DFT results

formula  system  method  remark  200 °C forward rate constant, log10(k/s⁻¹)  300 °C forward rate constant, log10(k/s⁻¹)  400 °C forward rate constant, log10(k/s⁻¹)  log10 of the reverse rate coefficient in s⁻¹ per surface site at 300 °C, for unit coverages of the reacting species
decomposition of adsorbed CH₂C(O)CHCHCHCHCH to adsorbed CH₂C(O)CHCHCH and adsorbed C₂H₂ on the Mo(110) surface  -  harmonic transition-state theory on RPBE//rev-vdW-DF2  -  4.3  5.8  6.9  -3.0
decomposition of adsorbed CHOH to adsorbed CH and adsorbed OH on the Rh(211) surface  -  harmonic transition-state theory on RPBE//rev-vdW-DF2  -  -0.5  1.8  3.5  -3.5
dissociation of adsorbed OH into adsorbed H and O on Ru(0001)  -  harmonic transition-state theory on optB88-vdW//rev-vdW-DF2  the same calculation in rev-vdW-DF2 missed its lab check on barriers  4.3  5.8  6.8  -0.7
reaction Ir(C2H4)(acac)* → Ir(acac)* + C2H4* on Ir(211)  acac: acetylacetonate  harmonic transition-state theory on r2SCAN+rVV10//rev-vdW-DF2  the same calculation in rev-vdW-DF2 missed its lab check on barriers; DFT didn't follow the whole path  10.3  10.6  10.9  7.6